DFT results

When Fe$_2$Ga$_2$Ge [No. 164] is calculated with DFT-LDA (remark: not the ground state), the net moment is 0.60 μB per atom.

We ran GGA-PBEsol on Cu2ZnBr4 [P-42m] and found that its mean electron mass is 0.23 electron masses.